Formula  Symmetry  Theory  Remark  E_form [eV atom⁻¹]
triclinic CuZnI3Br  P1, no. 1  rVV10  -  -0.66
rhombohedral GaAl2BSb4  R3m, no. 160  SCAN+rVV10  -  0.10
tetragonal Ti2CuGe  P4/mmm, no. 123  GGA-PBEsol  -  -0.42
tetragonal ordered Cd0.8Zn0.2Se  I-4m2, no. 119  HSE  -  -0.78
SrAg2SiTe4  I222  PET-OMat-S (machine-learned potential)  -  -0.48
HfPdCoSi2  I-4m2  LAK  -  -0.47
AsTeF  P63mc  GGA-PBEsol  -  -0.82
MgGa5  P-62m  HSE  doubtful: it includes the strain energy of another functional's geometry  0.02
CsK2RbAu2P2  Pm  HSE  -  -0.48
Ti3Al5  Fmm2  SCAN  -  -0.24
rhombohedral ordered HfSi1.5Ge2.5  R3m, no. 160  r²SCAN  -  0.23
orthorhombic TiSnSe4  P222_1, no. 17  r²SCAN  -  -0.71
tetragonal ordered Sn0.125Ge0.125Si0.75  P-42m, no. 111  r²SCAN  -  0.08
trigonal VMoN2  P-3m1, no. 164  LAK  -  -0.78
rhombohedral Na2SrGeI6  R3, no. 146  PET-OMat-S (machine-learned potential)  -  -1.22
trigonal InSbCl6  P312, no. 149  RPA@r2SCAN  -  -1.08
triclinic Mg4Cd2TeSe5  P1, no. 1  WC  -  -0.96
cubic AgSn2  Fm-3m, no. 225  HSE  -  0.11
orthorhombic RhPdAg4  Pmmm, no. 47  HSE  -  0.05
tetragonal Tl2MnCl5Br  I4mm, no. 107  HSE  -  -1.02
orthorhombic CsHg2GaSe4  I222, no. 23  r2SCAN+D3(BJ)-ATM  -  -0.70
monoclinic ordered CuAl0.5In0.5W2O8  C2, no. 5  r2SCAN+D3(BJ)-ATM  -  -2.15
monoclinic MgPbSSe  C2/m, no. 12  r²SCAN  -  -1.07
rhombohedral SrY2Al9  R-3m, no. 166  TM  -  -0.34
trigonal CaAg2Se2  P-3m1, no. 164  HSE  -  -0.99
zircon ScVO4  -  GGA-PBEsol  -  -2.95
triclinic LiMg3Sc4Pt4  P-1, no. 2  r²SCAN  -  -0.94
monoclinic Mg2CdI6  C2/m, no. 12  PET-OMat-S+D3(BJ) (machine-learned potential)  -  -1.20
tetragonal In4Sb3Se  I-42m, no. 121  SevenNet-0 (machine-learned potential)  -  -0.20
IrNiSi2  Pmc21  rev-vdW-DF2  -  -0.58
BaCu2Al  P63/mmc  r²SCAN  -  -0.23
hexagonal Zr3CN2  P-62m, no. 189  TM  -  -1.09